Calculated properties

With RPBE//rev-vdW-DF2, we obtain for the reaction CCCCC* → CCCC* + C* on Al/Ir-terminated IrAl(110) an ETS − EIS, with the adsorbed reactant as initial state of 2.14 eV. Calculations on the reaction SiMe3(NMe2) → SiMe3* + NMe2* (SiMe3(NMe2) = (dimethylamino)trimethylsilane) on bare Ru(0001) surface (slab cell with a surface area of 1.01 nm²) with RPBE//r2SCAN+rVV10 (remark: not checked against measurements) yield a reaction energy to the adsorbed products relative to the separated reactants (annealed surface) of 0.42 eV. With r2SCAN-D4//ωB97X-D3(BJ), we obtain for the entrance complex for the Al(C2H4)(C2H5)2 + CH4 abstraction channel of the gas-phase Al(C2H5)3 + CH3 reaction (doublet spin state) (remark: not checked against measurements) a H − H(separated reactants) at 298 K of -70.0 kJ mol⁻¹. Calculations on Ag on W's site at the 1/2⟨111⟩ 71° mixed dislocation in W in Im-3m (Burgers vector 1/2⟨111⟩, line along ⟨111⟩, glide plane (110), one defect per 8.2 Å of line) with PBEsol (remark: the same calculation in r2SCAN missed its lab check) yield a segregation energy to the dislocation, sign chosen so that positive means attraction of 1.07 eV. Calculations on Al(CH3)Cl2 adsorbed on Al-terminated θ-CuAl2(001) with optB88-vdW//rev-vdW-DF2 (remark: the same calculation in rev-vdW-DF2 missed its lab check) yield an adsorption energy ΔE_ads (exothermic negative) of -1.73 eV and an energy of formation from Al(s), CH4(g), HCl(g) and H2(g) of -3.51 eV. Calculations on interstitial copper (Cu_i) diffusion in AlCTa2 in P63/mmc, hexagonal with optB86b-vdW on r2SCAN geometries (remark: not checked against measurements) yield a barrier to migration parallel to the (001) plane of 0.84 eV, an Em (3D), upper bound of 7.93 eV and a solution energy at the highest saddle point, relative to bulk Cu of 1.55 eV. With binary-encounter-Bethe (BEB) theory on Hartree-Fock orbitals with an ωB97M-V threshold, we obtain for gaseous ZrCl3(OSiMe3) (name: trichloro(trimethylsiloxo)zirconium) (remark: not checked against measurements; Hartree-Fock's electronic state may differ from DFT's) a maximum total EI cross section of 24.9 Å² and an electron energy at the peak of the ionisation cross section of 75 eV. With rev-vdW-DF2, we obtain for CH2CH adsorbed on Si/Ti-terminated C54-TiSi2(131) (axes a < b < c) (remark: this method missed its lab check) a ΔEf [CH4(g)/H2(g) reference] of 1.24 eV. With ωB97M-V with measured sublimation enthalpies and rev-vdW-DF2's formation energy of the solid, we obtain for the deposition of NbSi2(s) from NbBr5(g) and 13/2 SiH2I2(g), releasing 5/4 SiBr4(g), 13/4 SiI4(g) and 13/2 H2(g) (remark: this method missed its lab check) a ΔH_298K for the reaction of -3.32 eV. With ωB97M-V//ωB97X-D3(BJ), we obtain for the electron-attachment-induced fragmentation of vapor-phase SeO2F2 into SeOF2⁻ and neutral O (remark: not checked against measurements; unsure, as CCSD(T) disagrees) a 0 K thermochemical limit for the reaction of 0.03 eV. With r2SCAN+rVV10, we obtain for a C atom (bonded to 2 H, N and C) of intact adsorbed HNEtMe on bare Si(100) p(2×2) surface with tilted dimers (adsorbate coverage of 0.85 per nm²) a carbon–hydrogen bond length of 1.09 angstrom, a carbon–nitrogen bond length of 1.50 angstrom, a C–C bond length of 1.51 angstrom and a height above the topmost non-hydrogen atom of the adsorbate-free surface of 1.4 angstrom. With rev-vdW-DF2 on r2SCAN+rVV10 geometries, we obtain for the reaction Si-O + HF → Si-F + H-O of one molecule with one Si-O bond in porous OSG (SiCOH) with CH3/Si = 2/3 (Si27C18O45H54 cell) (site-averaged over 3 representative bonds) (remark: the same calculation in r2SCAN+rVV10 missed its lab check on reaction energies; the glass is a bond-switching model) an energy change on reaction, starting from the free gas and the gas-free glass (negative when favoured) of -0.20 eV.